DFT results

CsAl2Hf2F15 [C2, #5]
functional: HSE06 hybrid DFT
computed electronic band gap: 9.50 eV

NiSc6S5 [C2/m, #12]
functional: r2SCAN meta-GGA
computed electronic band gap: 0.00 eV

Li4Sr4Sb3As [Pm, #6]
functional: HSE06 hybrid DFT
computed electronic band gap: 1.33 eV

Pb3Sn7O20 [Cmmm, #65]
functional: HSE06 hybrid DFT
computed electronic band gap: 1.73 eV

NaTeOF5 [P1, #1]
functional: HSE06 hybrid DFT
computed electronic band gap: 4.83 eV

LuAl3S6 [R3m, #160]
functional: HSE06+D3
computed electronic band gap: 2.48 eV

Ga2Al4O9 [C2/m, #12]
functional: HSE06 hybrid DFT
computed electronic band gap: 5.55 eV

Pd8BrF15 [R3, #146]
functional: r2SCAN0
computed electronic band gap: 3.79 eV

LaYO3 [R-3, #148]
functional: HSE06 hybrid DFT
computed electronic band gap: 4.78 eV

SnTe [Pnma]
functional: HSE06 hybrid DFT
computed electronic band gap: 0.47 eV
expt.: SnTe (NaCl type, Fm-3m): band gap 0.18 eV (300 K)

In3GaO6 [R3, #146]
functional: HSE06 hybrid DFT
computed electronic band gap: 3.06 eV

Gd2Zr2O7 [Ama2, #40]
functional: HSE06 hybrid DFT
computed electronic band gap: 5.22 eV

Cs4TeO5 [I4, #79]
functional: HSE06 hybrid DFT
computed electronic band gap: 3.62 eV

Ba5Hf4NbN10 [P4/n, #85]
functional: r2SCAN meta-GGA
computed electronic band gap: 0.00 eV

RbZn7Sc15HfO32 [Cm, #8]
functional: r2SCANh
computed electronic band gap: 4.88 eV

BaLaSiN3 [Cmce, #64]
functional: r2SCAN meta-GGA
computed electronic band gap: 1.87 eV